zinc-blende CdTe (F-43m), Sn on Cd's site, charge 0, atom: Cd with 4 Te at 2.83 to 2.84 Å, 4.7 Å from the defect by HSE06 ΔSCF on r²SCAN geometries (remark: such values missed their lab check, which had only other elements) → binding-energy shift of the Cd 3d photoemission peak from its position in the defect-free material 0.00 eV